First-principles data

* low quartz (silicon dioxide), N_O–Ga_Si, charge 0, spin 1, about C1 symmetry, nucleus: O with 2 Si at 1.59 to 1.63 Å, 2.7 Å from the atom with the most spin: DFT-HSE06 ¹⁷O A_iso -3.03 MHz, ¹⁷O dipolar hyperfine coupling T (A∥ = a_iso + 2T) -1.13 MHz, nuclear quadrupole coupling constant of ¹⁷O -5.10 MHz, quadrupolar asymmetry parameter ηQ 0.32, spin density integrated over the atom's Voronoi cell 0.014 electrons, spin-up minus spin-down s occupation in the atom's PAW sphere 0.001 electrons